At the DFT-LDA level, Al3SbAs2 in I-4m2 shows a compression modulus of 68 GPa.

At the DFT (PBEsol) level, L10 PtZn in P4/mmm (at 7.5 GPa) shows a compression modulus of 242 GPa.

At the PET-OMAD-S (machine-learned potential) level, silver aluminate (AgAlO2) in P6_3/mmc shows a compression modulus of 165 GPa.

At the DFT (PBEsol) level, TiNi2Sn in Fm-3m shows a compression modulus of 174 GPa.